Simulation summary

Calculations on Ta2AuC [R-3m] with r²SCAN yield a magnitude of the Au quadrupole coupling constant of 480 MHz, a maximum gold nuclear quadrupole resonance (NQR) frequency of 240 MHz and a principal EFG component V_zz at the C site of 0.08 ×10²¹ V/m².
With r²SCAN+rVV10, we obtain for the 197Au Mössbauer effect in K₂AuAs [Cmcm, No. 63] a gold quadrupole splitting Δ of -5.36 mm/s, a principal EFG component V_zz at the Au site of -50.3 ×10²¹ V/m² and an Au-site field-gradient asymmetry parameter of 0.18.